Calculated properties

compound  case  theory  remark  germanium character of the conduction band edge [%]  conduction band edge spin splitting (minority minus majority) [eV]
GaN (P63mc) with Ge on 1.39% of the N sites (6.1×10²⁰ cm⁻³)  periodic array of neutral dopants, at the undoped r2SCAN lattice, no spin-orbit coupling  r2SCAN  not checked against measurements  0.6  0.008